Computed values

Task: estimate the r2SCAN result for Cl4 Sc2 Zr1 (#8).
Answer: density 3.12 g/cm³, energy above competing phases 43 meV/atom and cohesive energy 4.56 eV/atom

Q: What does r2SCAN+rVV10 give for orthorhombic mercury monoxide?
A: The density is 11.22 g/cm³, the energy above competing phases is -417 meV/atom and the cohesive energy is 2.24 eV/atom.
As measured, it has a density of 11.21 g/cm³ (montroydite, 298 K, X-ray density) and a cohesive energy of 401.32 kJ/mol (enthalpy of atomisation at 298 K).